Computed values

crystal & space group & case & functional & result \\
\hline
monoclinic ZrO2 & P21/c & C on O's site next to La on Zr's site & r²SCAN & lowest energy found relative to the nearest pair (charge -3, 4.63 Å apart) -0.44 eV; lowest energy found relative to the nearest pair (charge -3, 4.94 Å apart) -0.57 eV \\
orthorhombic Au$_{4}$Ga intermetallic & Cmmm & (110) face, outermost layer Au, subsurface Au and Ga & r²SCAN & surface energy 0.83 J/m2 \\
orthorhombic InSiP$_{3}$ & Pnma & $\mathrm{Se_{P}}$, 4c site at fractional coordinates (0.13, 0.25, 0.1), growth optimized for forming this defect & r²SCAN with HSE06 band edges & formation energy with Fermi level in mid gap 0.69 eV \\
Bi0.2Sb1.8Te3 & R-3m & random alloy & r²SCAN+rVV10 & mixing energy 0.6 meV/atom; interaction parameter 0.017 eV per shared site; density 6.48 g/cm³; volume above Vegard's law -0.1 % \\